Calculated properties

| compound | system | method | remark | change in adsorption energy from the clean surface (positive if weaker) [eV] |
|---|---|---|---|---|
| Rh(hfac)(CO)2 adsorbed on Rh(211) precovered with 10.1 H per nm² | 1.78 nm² cell, hfac: hexafluoroacetylacetonate | rev-vdW-DF2 | this method missed its lab check on clean surfaces; it binds differently on the clean surface | 0.94 |